Calculated properties

PdCoRb2Cl6 (R-3m) / r²SCAN+U / local magnetic moment on Co: 2.54 μB / local magnetic moment on Pd: -1.17 μB / local magnetic moment on Cl: -0.06 μB
ScCd2NaCl8 (P2/m) / r²SCAN+rVV10 / energy offset between the first and second valence bands: 0.00 eV